## Sr5Bi2 [C2/c]
r2SCAN+rVV10 results
magnetic moment: 0.28 μ_B/atom

## MnNi9Y2 [No. 123]
r²SCAN results
magnetic moment: 0.56 μ_B/atom

## Cu2O7PV [No. 8]
r²SCAN results
magnetic moment: 0.00 μ_B/atom

## Ge4Ni15V [No. 123]
r²SCAN results
magnetic moment: 0.00 μ_B/atom